HSE06 gives stannite Cu2ZnGeS4 in I-42m, No. 121 (+2.4% [001] uniaxial strain) a mean transverse strain of -0.837 %.
r2SCAN predicts that ordered MgS$_{0.5}$Se$_{0.5}$ in P-4m2 (-2.4% uniaxial deformation along [001]) has a mean transverse strain of 0.993 %.
r2SCAN gives Zn2SeTe in P-4m2 (+0.5% uniaxial strain along [001]) a mean transverse strain of -0.170 %.
r2SCAN gives β-Si$_{3}$N$_{4}$ in P6$_{3}$/m (-0.75% uniaxial deformation along [11-20]) a mean transverse strain of 0.202 %.
r2SCAN gives ScInN2 in P-4m2 (-1.5% uniaxial strain along [001]) a mean transverse strain of 0.607 %.
r2SCAN gives WRu$_{2}$Ni in P4/mmm (+1% uniaxial deformation along [001]) a mean transverse strain of -0.388 %.
r2SCAN predicts that In$_{5}$Ga$_{2}$Sb$_{3}$As$_{4}$ in R3m (-2.4% uniaxial deformation along [0001]) has a mean transverse strain of 0.578 %.
HSE06 gives alpha-GeTe (-1% uniaxial deformation along [1-100]) a mean transverse strain of 0.343 %.
r2SCAN gives ordered SnSi$_{1.5}$Ge$_{0.5}$C$_{2}$ in P3m1 (-0.5% uniaxial deformation along [11-20]) a mean transverse strain of 0.094 %.
HSE06 predicts that β-Cu$_{2}$HgI$_{4}$ in I-42m (-1.5% uniaxial deformation along [001]) has a mean transverse strain of 0.520 %.
r2SCAN gives CsK$_{2}$ScP$_{2}$O$_{8}$ in P-3m1 (+1.2% uniaxial deformation along [11-20]) a mean transverse strain of -0.399 %.
HSE06 predicts that ordered Ba$_{0.8}$Sr$_{0.2}$Te in R-3m (+1.2% uniaxial deformation along [0001]) has a mean transverse strain of -0.380 %.
rVV10 gives GaCl in Cmcm (+1.6% uniaxial deformation along [001]) a mean transverse strain of -0.957 %.
r2SCAN gives ordered SnGe$_{1.5}$Si$_{0.5}$N$_{4}$ in R3m (+0.75% uniaxial deformation along [0001]) a mean transverse strain of -0.131 %.
r2SCAN predicts that cadmoselite (CdSe) (-2.25% uniaxial deformation along [11-20]) has a mean transverse strain of 0.795 %.
r2SCAN gives ZnO in R3m (+1.5% uniaxial deformation along [0001]) a mean transverse strain of -0.465 %.